Simulation summary

Compound & Symmetry & Theory & Result \\
\hline
BaYBr5 & C2/c & r2SCAN+rVV10 & effective mass of holes at 18° to the a-axis 1.8 m_e; mh* along b 9.4 m_e; effective mass of holes at 18° to the ab-plane normal 9.6 m_e \\
Rb2US2Br2 & I4/mmm & r2SCAN+rVV10 & hole eff. mass (ab plane) 4.5 m_e; hole effective mass along [001] 30 m_e \\
KCoIrS3 & P21/m & r2SCAN meta-GGA & hole effective mass along [101] 3.4 m_e; mh* along b 5.6 m_e; effective hole mass 8° away from the [10−1] direction 15 m_e \\
Tl3Ca2PaSe6 & C2/m & r2SCAN+rVV10 & effective mass of holes at 4° to the ab-plane normal 0.34 m_e; effective mass of holes at 4° to the a-axis 0.96 m_e; mh* along b 1.1 m_e \\
AgZnAsO4 & I-4 & r2SCAN meta-GGA & hole eff. mass (ab plane) 1.7 m_e; hole effective mass along [001] 27 m_e \\
FeClF & P42/mmc & r2SCAN+U & hole eff. mass (ab plane) 14 m_e \\
BaAgCmSe3 & Cmcm & r2SCAN+rVV10 & hole effective mass along a 0.59 m_e; hole effective mass along [001] 1.0 m_e; mh* along b 1.2 m_e \\
CsTcH2F8 & P-1 & r2SCAN meta-GGA & hole mass mh at 7° off the b-axis 20 m_e \\
LuCu2O4 & C2/c & r2SCAN meta-GGA & mh* along b 3.2 m_e; effective mass of holes at 13° to the bc-plane normal 4.1 m_e; effective hole mass along a direction tilted 13° from the c axis 12 m_e \\
RbZnP & P-6m2 & r2SCAN+rVV10 & hole eff. mass (ab plane) 0.31 m_e; hole effective mass along [001] 12 m_e \\
Tl2UPu2S6 & C2/m & r2SCAN+rVV10 & hole effective mass along a 0.80 m_e; mh* along b 2.3 m_e; hole effective mass perpendicular to the ab plane 19 m_e \\
YCrW2O8 & P2/c & r2SCAN+U & effective hole mass 28° away from the [101] direction 1.4 m_e; mh* along b 6.9 m_e; effective hole mass 13° away from the [10−1] direction 8.7 m_e \\
C16H10N4O8Zn2 & P21/c & r2SCAN+rVV10 & hole effective mass along [001] 1.8 m_e; mh* along b 4.1 m_e \\
Mg2ZnSe2S & Cmc21 & r2SCAN meta-GGA & hole effective mass along [001] 0.58 m_e; mh* along b 2.1 m_e; hole effective mass along a 2.2 m_e \\
Mn3In2Br8 & C2/m & r2SCAN+U+rVV10 & hole effective mass along a 0.93 m_e; mh* along b 2.1 m_e; hole effective mass perpendicular to the ab plane 2.2 m_e \\
Cs2KCd2Br7 & I4/mmm & r2SCAN+rVV10 & hole eff. mass (ab plane) 2.2 m_e \\
PbBiInCl6 & P-31c & r2SCAN+rVV10 & hole eff. mass (ab plane) 0.89 m_e; hole effective mass along [001] 0.69 m_e \\
CaThCl6 & R-3 & r2SCAN+rVV10 & hole eff. mass (ab plane) 6.3 m_e; hole effective mass along [001] 6.6 m_e \\
BaZrMoN4 & P21/m & r2SCAN meta-GGA & mh* along b 0.63 m_e; effective hole mass 10° away from the [10−1] direction 7.8 m_e; effective hole mass 5° away from the [101] direction 31 m_e \\
FeV(P2O7)2 & P1 & r2SCAN+U & effective hole mass 5° away from the [01−1] direction 2.8 m_e; effective mass of holes at 15° to the a-axis 3.5 m_e \\
Li3Al3SiO8 & R-3m & r2SCAN meta-GGA & hole eff. mass (ab plane) 4.2 m_e; hole effective mass along [001] 1.1 m_e \\
Cs4AuHCl2 & P2/m & r2SCAN+rVV10 & mh* along b 6.8 m_e; effective hole mass 3° away from the [10−1] direction 26 m_e \\
NbVF6 & P-1 & r2SCAN+U & hole effective mass mh* at 29° from the b* axis 4.8 m_e; effective mass of holes at 7° to the a-axis 5.4 m_e; effective hole mass along a direction tilted 44° from the c axis 9.6 m_e \\
Rb2TaTe3 & P-1 & r2SCAN+rVV10 & effective mass of holes at 10° to the a-axis 2.8 m_e; hole effective mass mh* at 10° from the b* axis 7.2 m_e; effective mass of holes at 11° to the ab-plane normal 9.1 m_e \\
RbMnAsCl6 & P312 & r2SCAN+U+rVV10 & hole eff. mass (ab plane) 26 m_e \\
LuCuW2O8 & P2/c & r2SCAN meta-GGA & effective mass of holes at 12° to the ab-plane normal 1.7 m_e; effective mass of holes at 12° to the a-axis 4.3 m_e; mh* along b 7.5 m_e \\
CsRbY2Se4 & P-6m2 & r2SCAN+rVV10 & hole eff. mass (ab plane) 0.62 m_e \\
Mg2NbN3 & C2/m & r2SCAN meta-GGA & mh* along b 0.59 m_e; effective mass of holes at 3° to the a-axis 0.63 m_e; effective mass of holes at 3° to the ab-plane normal 1.8 m_e \\
YMnAlS4 & Imma & r2SCAN meta-GGA & mh* along b 0.58 m_e; hole effective mass along a 0.62 m_e; hole effective mass along [001] 32 m_e \\
BaAlSi4O3N5 & Cmc21 & r2SCAN meta-GGA & hole effective mass along [001] 3.4 m_e; hole effective mass along a 14 m_e \\
La5Rh2O12 & C2/m & r2SCAN meta-GGA & effective mass of holes at 2° to the a-axis 6.2 m_e; mh* along b 9.2 m_e; effective mass of holes at 2° to the ab-plane normal 21 m_e \\
K3Ac3NpO8 & R-3m & r2SCAN meta-GGA & hole eff. mass (ab plane) 28 m_e; hole effective mass along [001] 20 m_e \\